DFT results

hexagonal Ta₃AlO₉ [#188] by derived from G0W0@HSE06 => widening of HSE06's gap by G0W0 1.39 eV